Zr2Ru3In (P4/mmm) by r²SCAN → volume 17.0 A^3/atom
Ba10Sb4O3 (I4/mmm) by r²SCAN+rVV10 → worst-axis resistivity scaling figure of merit ρ_0 × λ 203 ×10⁻¹⁶ Ω m²
Ti5Sb3N (P63/mcm) by r²SCAN → N quadrupolar coupling magnitude 0.223 MHz, highest nuclear quadrupole resonance frequency of nitrogen 0.167 MHz
RbNaYCl5 (C2/c) by HSE06 → calculated E_g (direct) 6.26 eV, calculated band gap with SOC 6.26 eV